vdW-DF-cx predicts that a nanosheet of O1-cobalt dioxide (P-3m1) (2 monolayers) has a calculated E$_{g}$ of 0.00 eV.